Computed values

compound, case, method, remark, result
a free-standing (100) film of 6 cation layers cut from polar orthorhombic (Pca21) HfO2, "polar axis c, 1×2 cell, bare, doped with 1 Si for Hf per 51 Å² cell, dopants in the middle layers", LDA on r2SCAN+rVV10 geometries, not checked against measurements; includes the doped film's leaving its phase, solution energy (taking up α-cristobalite and giving off monoclinic HfO2) 0.330 eV per Si; magnitude of the change on doping in the vacuum-level step 0.08 eV
"t-Hf0.5Zr0.5O2 (101) slab in vacuum (P42/nmc, 6 cation layers)", "indexed on a 3.6 × 3.6 × 5.2 Å cell, Hf and Zr in alternate planes, bare, doped with 1 Si for Hf per 45 Å² cell, dopants in the outermost cation layer", LDA on r2SCAN+rVV10 geometries, not checked against measurements; the doped film is only metastable, solution energy (taking up α-cristobalite and giving off monoclinic HfO2) 0.629 eV per Si; change on doping in the vacuum-level step (face near the dopants minus far face) 0.78 eV
a free-standing (001) film of 6 cation layers cut from polar orthorhombic (Pca21) ZrO2, "polar axis c, 1×2 cell, with 2 × (OH⁻ added on the positive face and H⁺ added on the negative face), doped with 1 Si for Zr per 53 Å² cell, dopants in the outermost cation layer at the polarization's negative face", r2SCAN+rVV10, not checked against measurements, solution energy (taking up α-cristobalite and giving off monoclinic ZrO2) -0.719 eV per Si